Computed values

Formula	Symmetry	Case	Functional	Remark	Result
In4AsP3	P-43m, No. 215	bromine incorporated on the phosphorus sublattice (BrP), an ordered alloy	r2SCAN+rVV10	-	shortest Br–In bond length, q = +2 2.93 Å; off-centre displacement of the Br atom at charge +2 0.01 Å
pristine β-Ga2O3(010)	-	etch step CHF3(g) → CF2 (near the surface, with no covalent bond to it) + F (on 2 Ga) + H (on 1 O) (CHF3 breaking its C-F bond), 1.37 nm² cell	HSE06-D3(BJ)//r2SCAN+rVV10	other bonds change too; the surface is metastable, as it has a lower form	calculated band gap of the thin slab at the transition state, including surface states 3.07 eV
the reaction Cu(Cp)* → Cu(cyclo[CCHCHCHCH])* + H* on Cu(111)	-	-	rev-vdW-DF2	this method missed its lab check	intrinsic activation energy of the surface step, from the adsorbed reactant 1.58 eV
IGZO (InGaZnO4)	P2/m, No. 10	fluorine–aluminum complex (F(i)–Al(Ga)), with its cations ordered, net spin 1 μB at charge 0 and 0 μB at charge -1	HSE06	-	ΔQ (0/-1) 4.43 amu^½ Å; maximum atomic displacement between charge states 0 and -1 0.47 Å
unsupported 6-cation-layer (100) slab cleaved from ferroelectric o-ZrO2 (Pca21)	-	polar axis c, with 2 H2O taken up on each face per 26 Å² cell	r2SCAN on r2SCAN+rVV10 geometries	the same calculation in r2SCAN+rVV10 missed its lab check; the bare film is only metastable	mean H2O uptake energy per molecule, relative to the adsorbate-free film (negative if downhill) -1.315 eV
the reaction MoHCp(CO)3* + O* → MoH(CO)3* + cyclo[CH(O)CHCHCHCH]* on Mo(110) precovered with 11.4 O per nm²	-	1.75 nm² cell	harmonic transition-state theory on r2SCAN+rVV10//rev-vdW-DF2	the same calculation in rev-vdW-DF2 missed its lab check on clean surfaces' barriers; a bond is so stretched that an adsorbate may be little more than its pieces; it may split as it lands; the layer rearranges into a lower form than its reference; the layer has a lower arrangement that the search missed; the barrier may be far too high, as the path may not begin at the reactant's lowest pose; only an estimate, as no saddle converged; may be too fast, as any rise to the separated fragments isn't counted	log10 of the forward rate constant in s⁻¹ at 200 °C, per site at unit coverages -26.2; log10 of the forward rate constant in s⁻¹ at 300 °C, per site at unit coverages -19.0; log10 of the forward rate constant in s⁻¹ at 400 °C, per site at unit coverages -14.0
rutile GeO2:F (P42/mnm) with F_O on 2.08% of O sites, 1.5×10²¹ cm⁻³	-	periodic array of neutral dopants, at the undoped r2SCAN lattice, no spin-orbit coupling	LAK on r2SCAN geometries	not checked against measurements	electron Fermi energy (EF − Ec) from the unperturbed host band structure at the same carrier concentration 1.263 eV; rigid-band DOS at EF of the host at the same n-type carrier concentration 2.3e+21 per eV per cm³
the aqueous cleavage of the Si-H bond of Si(SiH3)(OH)2-H (a cluster model of silicon) by HF with H3O⁺	-	3 further explicit waters, etchant at 1 mol/L, its parts already together, an alternative to the lowest path found, associative path	PBE0-D3(BJ)/SMD//B3LYP-D4	this method missed its lab check	ΔG‡ at 25 °C (maximum rise in G from the reactants or any prior minimum) 63.1 kJ mol⁻¹
a-InGaO (In:Ga = 1:2)	-	Ga atom (bonded to 5 O; 3.71 Å from the defect) at an O vacancy (charge 0; the missing O was bonded to 1 In and 2 Ga; nearest metals In at 1.7 Å, Ga at 1.8 Å, Ga at 2.8 Å, Ga at 3.1 Å and In at 3.3 Å)	HSE06 on r2SCAN geometries	such values missed their lab check; a learned potential made the glass; includes a lasting rearrangement of the glass	nuclear quadrupole coupling constant C_Q of ⁷¹Ga 25.7 MHz
loss of one H atom from adsorbed RuO3(OH) to the Al/Ru-terminated RuAl(110) surface, leaving RuO4* and H*	-	-	harmonic transition-state theory on RPBE//rev-vdW-DF2	-	decadic logarithm of the forward rate coefficient in s⁻¹ at 200 °C 1.4; decadic logarithm of the forward rate coefficient in s⁻¹ at 300 °C 3.4; decadic logarithm of the forward rate coefficient in s⁻¹ at 400 °C 4.8; log10 of the reverse rate coefficient in s⁻¹ per surface site at 300 °C, for unit coverages of the reacting species 0.7
VN	P-6m2	Os migration by the vacancy mechanism, on V's site, paired with a vacancy of V	r2SCAN	-	Q_Bader(Os), lowest-energy state 1.12 e; Os magnetic moment in the lowest-energy configuration 0.02 μB; relaxation volume in the lowest-energy state 0.4 Å3; shortest Os–N interatomic distance in the most stable configuration 2.04 Å
w-aluminum nitride	-	vacancy–gallium complex (VAl–GaAl), charge -1, spin 1, about C1 symmetry, nucleus: Ga with 4 N at 1.91 to 1.95 Å, part of the defect, 3.78 Å from the atom with the most spin	r2SCAN on HSE06 geometries	the isotropic part lacks core polarization; in a test radical the isotropic part was over 25% off the all-electron value	isotropic hyperfine parameter a(⁶⁹Ga) -45.8 MHz; b(⁶⁹Ga) (axial hf term, A∥ = a + 2b) 1.63 MHz
α-cristobalite SiO2(101) with 4.9 single silanols per nm²	-	band of the Si-O stretch of OH bonded to Si (2 modes per cell) at the reacting site after the step Hf-O-H* + GaMe3 → Hf-O-GaMe2* + CH4 (earlier: HfCl4 binds at O-H and loses Cl as HCl, then H2O replaces the grafted group's Cl with OH, releasing HCl (three times)), 1.6 nm² cell	r2SCAN+rVV10	not checked against measurements; the product may have lower forms	out-of-plane IR intensity per cell 120 km/mol
gaseous Te(OH)(OiPr)	-	name: hydroxo(isopropoxo)tellurium	binary-encounter-Bethe (BEB) theory on G0W0 levels//ωB97X-D3(BJ)	not checked against measurements	total electron ionization cross section at 70 eV 17.6 Å²; total electron ionization cross section at 100 eV 17.1 Å²; total electron ionization cross section at 200 eV 13.6 Å²; total electron ionization cross section at 500 eV 7.96 Å²; total electron ionization cross section at 1000 eV 4.82 Å²
β-Si3N4(0001) with 6.0 NH2 and 6.0 NH per nm²	-	band of the symmetric C-H stretch of CH2 bonded to two C (one mode per cell) at the reacting site after the step N-H* + Si(nPr)(OMe)3 → N-Si(nPr)(OMe)2* + MeOH, 1.5 nm² cell	rev-vdW-DF2	not checked against measurements; the product may have lower forms	out-of-plane IR intensity per cell 7.6 km/mol
Hf(NH2)F3*-to-Hf(HF)(NH)F2* step over the Hf/N-terminated HfN(100) facet	-	-	rev-vdW-DF2	this method missed its lab check; probably too high; no saddle, and the path may rise further	barrier along the proposed path, relative to the adsorbed reactant 2.96 eV
HfZrO4	Pc	W on Hf's site next to a vacancy of O, polar orthorhombic phase, Hf and Zr in alternate (001) planes, charge +1, spin 1/2, on the O site with 2 Hf and 2 Zr at a mean 2.19 Å, about C1 symmetry, nucleus: Hf with 7 O at 2.04 to 2.24 Å, 3.5 Å from the atom with the most spin	DD-PBE0 on HSE06 geometries	-	spin density integrated over the atom's Voronoi cell 0.003 electrons
bixbyite indium oxide	Ia-3, No. 206	osmium incorporated on the indium sublattice (OsIn), charge +3, spin 1, on the In site with 6 O at a mean 2.19 Å, about C2 symmetry, nucleus: In with 6 O at 2.08 to 2.43 Å, 3.43 Å from the atom with the most spin, mean of 2 alike	DD-PBE0 on HSE06 geometries	the sign means little, as η is near 1	CQ(¹¹⁵In) -64.3 MHz
single In atom adsorbed on free-standing pentagonal PdSe2 monolayer	-	-	HSE06	such sites, shapes and spins missed their lab check	M_tot (spin only, q = +1) 0.0 μB; nearest-neighbor In–Pd distance in charge state +1 2.92 Å; perpendicular height of the In atom above the sheet's outermost atomic plane for q = +1 1.67 Å; Bader charge of the In atom in charge state +1 0.71 e; M_tot (spin only, q = 0) 1 μB; nearest-neighbor In–Se distance in charge state 0 2.91 Å
clean (-111) face of HfO2 in the monoclinic phase	-	F atom (bonded to Si; F-Si 1.63 Å) of intact adsorbed SiF4, coverage 0.76 per nm²	HSE06 ΔSCF on r2SCAN+rVV10 geometries	its lab check passed, but had no case like this; at best metastable, as a reacted form is lower	F 1s binding energy (referenced to the vacuum level of the adsorbate-free surface, calibrated to one measured line) 690.65 eV
gas-phase dissociative ionization e⁻ + Ru(NMe2)2 → Ru(NMe2) + NMe2⁺ (rearranged) + 2 e⁻	-	-	r2SCAN-D4//ωB97X-D3(BJ)	not checked against measurements	thermochemical threshold at 0 K 8.91 eV
gallium arsenide (GaAs)	F-43m, No. 216	Sb_As substitutional defect at a 90° Shockley partial with Ga core, Burgers vector 1/6⟨112⟩, line along ⟨110⟩, glide plane (111), core structure: glide set, with the double-period reconstruction, one defect per 16.0 Å of line	r2SCAN	this method missed its lab check in Si	binding energy to the dislocation (positive = attractive) at a Fermi level 0.21 eV above the VBM 0.53 eV; binding energy to the dislocation (positive = attractive) at a Fermi level 0.82 eV above the VBM 0.42 eV
AlTi2N	P63/mmc, No. 194	osmium incorporated on the aluminum sublattice (OsAl)	RPBE on r2SCAN geometries	not checked against measurements	solution energy of Os relative to bulk Os and bulk Al 0.72 eV
In-Ga-Zn oxide (amorphous, 1:3:6 metal atomic ratio)	-	O atom (bonded to 1 Ga and 2 Zn; to 1 In, 1 Ga and 1 Zn without the defect; 2.77 Å from the defect) at an O vacancy holding one H (charge -1; as H on metal; the missing O was bonded to 1 Ga and 2 Zn; nearest metals Ga at 1.8 Å, Zn at 1.9 Å, Zn at 2.5 Å, Ga at 2.9 Å and Zn at 3.4 Å)	r2SCAN	such values missed their lab check; a learned potential made the glass; it may ionize in a larger cell; metals trap two of the electrons, and in HSE06 such forms are almost never as stable as charge +1	¹⁷O quadrupolar coupling constant C_Q 5.24 MHz; electric field gradient asymmetry parameter 0.65